Simulation summary

InGaZnO₄ in the amorphous state, In atom (bonded to 5 O and 1 H; to 5 O without the defect; 2.17 Å from the defect) at an O vacancy holding two H (charge 0; as two H on metals; the missing O was bonded to 1 In, 1 Ga and 1 Zn; nearest metals Ga at 1.9 Å, Zn at 2.3 Å, In at 2.5 Å, Ga at 2.8 Å and Ga at 3.1 Å) / LAK on r2SCAN geometries (remark: such values missed their lab check, which had only other elements; a learned potential made the glass; includes a lasting rearrangement of the glass) / quadrupole coupling constant C_Q of ¹¹⁵In: 202 MHz